Calculated properties

PBEsol on HSE06 geometries run on hexagonal BN, O-on-N substitution next to an Al-on-B substitution (O_N–Al_B), at the measured lattice, charge 0, spin 1/2, about Cs symmetry, nucleus: B with 3 N at 1.44 to 1.45 Å, 2.51 Å from the atom with the most spin, mean of 2 alike finished: isotropic component of the boron-11 hyperfine interaction = -0.86 MHz, dipolar hyperfine coupling T of ¹¹B (A∥ = a_iso + 2T) = -0.82 MHz, nuclear quadrupole coupling constant of ¹¹B = 3.36 MHz, site spin magnetisation (Voronoi-cell integration) = 0.015 electrons